Calculations on the reaction SiMe3(NMe2) → SiMe3* + NMe2* (SiMe3(NMe2) = (dimethylamino)trimethylsilane) on bare amorphous HfO2 (1.19 nm² cell) with r2SCAN+rVV10 (remark: this method missed its lab check on barriers; a lower path may exist; one patch of a glass that a learned potential made) yield an activation barrier (from the adsorbed state) of 0.79 eV and a transition-state energy (relative to the separated reactants) of -1.01 eV. With DD-r2SCAN, we obtain for a native nitrogen interstitial paired with a native nitrogen interstitial in α-gallium nitride (minimum-energy configuration at every charge state) (remark: not checked against measurements) a relaxation volume (charge 0) of 19.0 Å³, a slope of the formation energy with tensile biaxial strain in the (001) plane (charge 0) of -338 meV/%, a slope of the formation energy with tensile strain under uniaxial stress along [100] (charge 0, minimum over orientations) of -180 meV/% and a slope of the formation energy with tensile strain under uniaxial stress along [100] (charge 0, maximum over orientations) of -16 meV/%. Calculations on BHfRh3 (Pm-3m) (cell and coordinates from the r²SCAN meta-GGA) with r2SCAN + Boltzmann transport with a constant mean free path (remark: this method missed its lab check; its Fermi surface is small, so slight doping could change this greatly; it has a gap, or nearly one, in some functional, so may be no metal; the mean Hall coefficient's sign depends on the scattering that is assumed; the bands' parts of the mean Hall coefficient nearly cancel, so unequal scattering could change even its sign) yield an ordinary weak-field Hall coefficient at 295 K (negative if electron-like) of -160 ×10⁻¹⁰ m³/C. Calculations on an adsorbed Si atom on C40 TaSi2(10-10) with Si termination (most stable of the surface-atom displacements tried in the original surface cell) with RPBE (remark: not checked against measurements; its lowest form is Si vacancy plus 2 × Si adatom; this form of the face wouldn't be stable in equilibrium) yield an effective formation energy (against the bulk, stoichiometric crystal at 300 °C) of -0.27 eV. Calculations on the gas-phase dissociative ionization e⁻ + MoCl4(NEtMe) → MoCl4 + NEtMe⁺ (rearranged) + 2 e⁻ with B2GP-PLYP-D3(BJ)//ωB97X-D3(BJ) (remark: not checked against measurements) yield a thermochemical threshold energy at 0 K of 7.29 eV. With HSE06, we obtain for phosphorus on the silicon site paired with phosphorus on the silicon site in β-silicon nitride (P63/m) (charge +1, spin 1/2, about C1 symmetry, nucleus: Si with 4 N at 1.72 to 1.73 Å, 2.89 Å from the atom with the most spin) (remark: this charge is never the stable one; the isotropic part lacks core polarization) an isotropic ²⁹Si hyperfine coupling a of -73.8 MHz and an axial ²⁹Si hyperfine coupling b (A∥ = a + 2b) of -4.96 MHz. Calculations on a surface Ru atom (bonded to 6 Al and 4 Ru, and to Cl of the adsorbate; 0.1 Å above the adsorbate-free surface's top heavy atom; one of 3 alike) beside reacted GaCl3 (split into ClGa (on Ru) and 2 × Cl (on Al and Ru)) on bare (110) face of RuAl (adsorbed at an areal density of 1.00/nm²) with RPBE ΔSCF on r2SCAN+rVV10 geometries (remark: its lab check passed, but had no case like this; its calibration, in a metal, may not carry over; other products may be lower) yield a core-level Ru 3d5/2 binding energy (from the Fermi level, calibrated to one measured line) of 278.68 eV. Calculations on oxygen vacancy in amorphous In–Ga–Zn–O (In:Ga:Zn = 2:1:2) (average for O sites with 4 In nearest neighbors) with r2SCAN (remark: a learned potential made the glass; not checked against measurements) yield an energy relative to the average O site (charge +2) of 0.40 eV. With PBEsol, we obtain for a homoepitaxial Mo adatom at a close-packed step of Mo(110), Co solute atoms sitting in every other site of the step edge (remark: the added element's arrangement is assumed) an energy at the step's foot relative to the terrace of -0.578 eV. With ωB97M-V/SMD//B3LYP-D4, we obtain for Si–O bond cleavage in the silicon oxynitride cluster model SiF3-OSi(NH2)3 by F⁻ in aqueous solution (1 M etchant, 3 more waters treated explicitly, associative channel) (remark: this method missed its lab check) an electronic energy of the fourth transition state relative to the separated reactants (Si-O breaks) of -64.4 kJ/mol and an electronic energy of the product complex relative to the separated reactants of -105.7 kJ/mol. With PBEsol on rescaled r2SCAN geometries, we obtain for an isolated 1.09 nm thick (111) slab of ruthenium monosilicide (RuSi) (Pm-3m) (thickness 13 atomic layers, two Si-terminated surfaces, T = 300 K, I ∥ [1-21]) (remark: not checked against measurements) a ballistic conductance per width of 7.22 G₀/nm, a ballistic conductance per cross-sectional area of 0.512 ×10¹⁵ S/m², a ratio to the bulk's ballistic conductance per area of 1.13 and a ratio to the bulk's conductivity (at the same constant relaxation time) of 0.813. Calculations on substitutional C at the O site in an amorphous SiO2 stack between Ru(0001) electrodes with 1.1 extra O/nm² (at interface 1, 1.1 Å away from the last atomic plane of the electrode, bonded to 1×Ru and 1×Si, 10.5×10¹³ cm⁻²) with LAK (remark: one site in one model; the defect moves or rebonds away from this site; only its sign was checked against measurements) yield a shift of the electron barrier (positive if the effective work function rises) of -0.13 eV. With r2SCAN ΔSCF, we obtain for Au on Ga's site in InGaZnO4 (P2/m) (Ga and Zn ordered in rows, charge 0, atom: O with 1 Ga at 2.03 Å, 2 Zn at 2.03 to 2.04 Å and 1 Au at 2.04 Å, 2.0 Å from the defect) (remark: such values missed their lab check) a core-level O 1s binding-energy shift (relative to the same site in the perfect crystal) of 0.55 eV, a core-level O 1s binding-energy shift (relative to the mean over O's sites in the perfect crystal) of 0.62 eV, an initial-state part of the O 1s shift (relative to the same site in the perfect crystal) of 1.08 eV and a final-state (screening) part of the O 1s shift (relative to the same site in the perfect crystal) of -0.53 eV. With r2SCAN on r2SCAN+rVV10 geometries, we obtain for a surface Ti atom (bonded to 5 N and H; 0.1 Å below the adsorbate-free surface's top heavy atom) beside intact adsorbed Ta(NMe2)5 on bare (100) face of TiN (adsorbed at an areal density of 0.86/nm²) a Bader charge of Ti (ground state) of 1.77 e and a Bader charge of Ti (with the core hole, counting its charge) of 1.39 e. With ωB97M-V//ωB97X-D3(BJ), we obtain for the gas-phase ion-pair dissociation e⁻ + AsCl2(NCO) → AsCl(NCO)⁺ + Cl⁻ + e⁻ (remark: not checked against measurements) a thermochemical threshold energy at 0 K of 7.91 eV. With r2SCAN+rVV10, we obtain for MoO2Cl2 adsorbed on a full inhibitor layer of acetic acid (bound by AcOH + OH* → C2H3O2* + H2O; 5.7 per nm²) on wurtzite CoO(0001) with 5.7 bridging OH per nm² (a model of cobalt's native oxide) (1.40 nm² cell) (remark: not checked against measurements; its electronic state is in doubt) a molecular adsorption energy (negative if bound) of -0.35 eV.